Formula, Space group, System, Functional, Remark, Result
GaAs, F-43m, "slip by 1/2[1-10] on (111), in the shuffle set, under 3% tensile strain along the plane's normal, counting the work against that constant stress", r²SCAN, not checked against measurements, "γ_usf with in-plane atomic positions held fixed and relaxation along the plane normal 1304 mJ/m²; fraction of the full slip at which the generalized stacking fault energy peaks, relaxed only along the normal 0.5; ideal shear strength (atoms relaxed only normal to the slip plane) 10.79 GPa"
TiF₄ adsorbed on the hydroxylated monoclinic ZrO₂ (-111) surface (4.5 bridging OH/nm²), -, "non-dissociative adsorption, θ = 0.75 nm⁻²", r²SCAN+rVV10, not checked against measurements; a bond of the surface opens, "electronic adsorption energy ΔE_ads, exothermic negative -3.12 eV"
amorphous InGaZnO4 (cooled at 270 K/ps), -, "Zn atom (bonded to 4 O; 3.87 Å from the defect) at an O vacancy (charge 0; the missing O was bonded to 1 In, 2 Ga and 1 Zn; nearest metals In at 1.2 Å, Ga at 1.7 Å, Ga at 2.3 Å, Zn at 2.6 Å and In at 3.6 Å)", r²SCAN, such values missed their lab check; a learned potential made the glass, ⁶⁷Zn quadrupole coupling C_Q (eQV_zz/h) 30.2 MHz; EFG tensor asymmetry 0.65
gaseous nOctSH⁺, -, "doublet, cation of: 1-octanethiol", ωB97X-D3(BJ), -, zero point energy (ZPE) 6.689 eV
rutile TiO₂ supercell (16 formula units) containing 1 oxygen vacancy and 1 Ba substituting for Ti, -, "most stable configuration found, cell and ions fully relaxed, P1 symmetry, ideal rutile axes (a ≤ b)", r²SCAN+rVV10, "not checked against measurements; the rutile cell is partly reconstructed; the rutile cell can't hold a distortion that may lower it; the cell is polar, so this may be a frozen ferroelectric's response; undoped rutile TiO2 comes out much too soft; includes local shifts around the defects", ionic polarization calculated from formal charges 39.5 μC/cm²
α-quartz SiO2(0001) with 9.7 geminal silanols per nm², -, "C atom (bonded to 3 H and Al; one of 2 alike) of intact adsorbed AlMe2(OiPr), coverage 0.70 per nm²", r²SCAN on r²SCAN+rVV10 geometries, -, "Bader effective charge of carbon in the ground state -0.69 e; net Bader charge of the core-ionized carbon atom, core-hole charge included -1.37 e; core-hole-induced increase in the adsorbate's Bader electron count (overestimates CT) 0.06"
the reaction Al(CH3)3I* → Al(CH3)3* + I* on Mo(110), -, -, rev-vdW-DF2, further bonds break past the saddle, "TS Al···I distance (bond cleavage) 3.33 Å; imaginary frequency of the transition state (magnitude, rigid slab) 110 cm-1; net QTAIM charge on the adsorbate in the transition state -0.59 e; zero-point vibrational energy correction to the forward reaction barrier -0.03 eV"
ZrSi, #63, "off-stoichiometric, +0.2 at.% Si", RPBE + transition-state theory with r²SCAN vibrations, the same calculation in r2SCAN missed its lab check on diffusion in compounds; a lower path may exist, "local Arrhenius slope −kB ∂ln D/∂(1/T) at 300 °C for net-transport, non-tracer D of Zr along c 3.07 eV; base-10 logarithm of the net-transport diffusion coefficient of zirconium along [001], as distinct from its tracer value, in cm²/s at 100 °C -46.9; base-10 logarithm of the net-transport diffusion coefficient of zirconium along [001], as distinct from its tracer value, in cm²/s at 300 °C -32.5; base-10 logarithm of the net-transport diffusion coefficient of zirconium along [001], as distinct from its tracer value, in cm²/s at 400 °C -28.4"
a bilayer of MoSSe (S-Mo-Se from the bottom) on MoSe2 in AbA BcB stacking, -, "sites lettered from the bottom, anions in capitals, strained to a common lattice", HSE06 on r²SCAN+rVV10 geometries, not checked against measurements, computed electronic band gap 1.19 eV
[Ag(C₅H₇O₂)(H₂O)] (solvent: water), -, "linear, singlet, ligand bound by 1 C; ligand, in any protonation state: acetylacetonate", ωB97M-V/SMD//B3LYP-D4 with no outer waters, -, energy of the highest occupied molecular orbital -8.716 eV; E_LUMO (possibly a diffuse state) 0.383 eV; solvation energy ΔE_solv in implicit solvent -118.9 kJ/mol; dipole moment μ 13.32 D
pristine W(110), -, "surface W atom (bonded to 10 W, and to B of the adsorbate; level with the adsorbate-free surface's top heavy atom; one of 3 alike) beside reacted BCl3 (split into BCl (on W) and 2 × Cl (on W)), adsorbate coverage of 0.88 per nm²", r²SCAN ΔSCF on r²SCAN+rVV10 geometries, "its lab check passed, but had no case like this; other products may be lower", Fermi-referenced W 4f7/2 XPS binding energy calibrated to a single measured peak 31.03 eV; W 4f7/2 relative binding energy (substrate line set to zero) -0.36 eV; W 4f7/2 BE shift from the substrate line (initial-state part only) -0.25 eV; relaxation contribution to the W 4f7/2 chemical shift with respect to the substrate peak -0.11 eV
CH₃CHCHC/Ir(111), -, -, RPBE//rev-vdW-DF2, the same calculation in rev-vdW-DF2 missed its lab check, "formation energy (reference species: CH₄(g), H₂(g)) 4.26 eV"
reaction Ru(EtCp)2* → Ru(cyclo[C(CHCH3)CHCHCHCH])(EtCp)* + H* on Ru(0001) precovered with 0.6 (EtCp) per nm², -, periodic surface cell of 1.59 square nanometres, harmonic transition-state theory on rev-vdW-DF2, "this method missed its lab check on clean surfaces' barriers; may be too fast, as any rise to the separated fragments isn't counted", log10 of the forward rate constant in s⁻¹ at 200 °C 8.8; log10 of the forward rate constant in s⁻¹ at 300 °C 9.6; log10 of the forward rate constant in s⁻¹ at 400 °C 10.1
amorphous 3:1:2 indium-gallium-zinc oxide, -, "In atom (bonded to 5 O at 2.07 to 2.32 Å), no defects, quench #3", LAK on r²SCAN geometries, "such values missed their lab check, which had only other elements; a learned potential made the glass", ¹¹⁵In quadrupolar coupling constant C_Q -225 MHz
"Al₀.₈₃Sc₀.₁₇N, layered hexagonal, buckling suppressed by constraint, Y dopant on 16.7% of cation sites", -, "0 GPa, Al₃₂Sc₈Y₈N₄₈ quasirandom supercell, single configuration", LDA, the same calculation in HSE06 missed its lab check, computed electronic band gap (counting any defect levels) 1.43 eV
TiCl₄* + AlCl₂* → AlCl₃* + TiCl₃* on Al₃Ti(110) (Al termination), -, -, rev-vdW-DF2, this method missed its lab check, E_act vs. separately adsorbed reactants 0.38 eV